otherwise adsorbate-free InN(10-10) surface, reaction In(CH3)3(g) + NH2* → NH(In(CH3)2)* + CH4(g) (exchange with a surface group; the two bonds swap partners) at a surface In atom, neighbouring N capped by H, 1.61 nm² simulation cell / r2SCAN+rVV10 (remark: other bonds change too; the surface rearranged as it relaxed) / TS distance between the In and N atoms that become bonded 3.28 Å / TS distance between the C and H atoms that become bonded 1.35 Å / TS bond length of the In–C bond that is cleaved 2.51 Å / TS bond length of the N–H bond that is cleaved 1.42 Å / lower bound on the size of the imaginary frequency along the reaction coordinate at the TS 1277 1/cm